Simulation summary

neon–antimony neutral-atom pair in isolation, spin-polarized (unrestricted), lowest state found | scalar-relativistic r2SCAN | N↑ − N↓ at 3 Å separation: 3 | N↑ − N↓ at 3.25 Å separation: 3
vanadium–bromine neutral-atom pair in isolation, spin-polarized (unrestricted), lowest state found | scalar-relativistic CCSD(T) (remark: unlike r2SCAN's) | N↑ − N↓ at 1 Å separation: 0.00 | N↑ − N↓ at 1.2 Å separation: 2 | N↑ − N↓ at 1.3 Å separation: 2 | N↑ − N↓ at 1.4 Å separation: 2 | N↑ − N↓ at 1.5 Å separation: 2
strontium–thallium neutral-atom pair in isolation, spin-polarized (unrestricted), lowest state found | scalar-relativistic r2SCAN | N↑ − N↓ at 2.4 Å separation: 3 | N↑ − N↓ at 2.6 Å separation: 3 | N↑ − N↓ at 2.8 Å separation: 3
boron–chromium neutral-atom pair in isolation, spin-polarized (unrestricted), lowest state found | scalar-relativistic r2SCAN | N↑ − N↓ at 1.4 Å separation: 3 | N↑ − N↓ at 1.6 Å separation: 5
molybdenum–silver neutral-atom pair in isolation, spin-polarized (unrestricted), lowest state found | scalar-relativistic r2SCAN | N↑ − N↓ at 0.3 Å separation: 3 | N↑ − N↓ at 0.35 Å separation: 3 | N↑ − N↓ at 0.4 Å separation: 1 | N↑ − N↓ at 0.45 Å separation: 3 | N↑ − N↓ at 0.5 Å separation: 5 | N↑ − N↓ at 0.6 Å separation: 3
nitrogen–manganese neutral-atom pair in isolation, spin-polarized (unrestricted), lowest state found | scalar-relativistic MP2 (remark: unlike r2SCAN's) | N↑ − N↓ at 0.5 Å separation: 0.00 | N↑ − N↓ at 0.7 Å separation: 0.00 | N↑ − N↓ at 0.8 Å separation: 0.00 | N↑ − N↓ at 1.4 Å separation: 2
magnesium–tungsten neutral-atom pair in isolation, spin-polarized (unrestricted), lowest state found | scalar-relativistic LDA (remark: unlike r2SCAN's) | N↑ − N↓ at 0.5 Å separation: 2 | N↑ − N↓ at 1.8 Å separation: 4
an isolated pair of neutral Mn and Pd atoms, lowest electronic state found, spin-unrestricted | scalar-relativistic Hartree-Fock (remark: unlike r2SCAN's) | N↑ − N↓ at 0.6 Å separation: 3 | N↑ − N↓ at 1 Å separation: 3 | N↑ − N↓ at 1.1 Å separation: 3 | N↑ − N↓ at 1.3 Å separation: 5
helium–silicon neutral-atom pair in isolation, spin-polarized (unrestricted), lowest state found | scalar-relativistic r2SCAN | N↑ − N↓ at 1.2 Å separation: 2 | N↑ − N↓ at 1.3 Å separation: 2 | N↑ − N↓ at 1.4 Å separation: 2 | N↑ − N↓ at 1.5 Å separation: 2 | N↑ − N↓ at 1.6 Å separation: 2 | N↑ − N↓ at 1.8 Å separation: 2
arsenic–cesium neutral-atom pair in isolation, spin-polarized (unrestricted), lowest state found | scalar-relativistic r2SCAN (remark: spin-contaminated, so the true ground state's may differ) | N↑ − N↓ at 0.45 Å separation: 0.00
copper–mercury neutral-atom pair in isolation, spin-polarized (unrestricted), lowest state found | scalar-relativistic Hartree-Fock (remark: unlike r2SCAN's) | N↑ − N↓ at 0.45 Å separation: 3 | N↑ − N↓ at 0.9 Å separation: 3 | N↑ − N↓ at 1.1 Å separation: 3 | N↑ − N↓ at 1.2 Å separation: 3
sodium–antimony neutral-atom pair in isolation, spin-polarized (unrestricted), lowest state found | scalar-relativistic r2SCAN | N↑ − N↓ at 1.1 Å separation: 0.00 | N↑ − N↓ at 1.2 Å separation: 0.00 | N↑ − N↓ at 1.3 Å separation: 0.00 | N↑ − N↓ at 1.4 Å separation: 0.00 | N↑ − N↓ at 1.5 Å separation: 0.00 | N↑ − N↓ at 1.6 Å separation: 2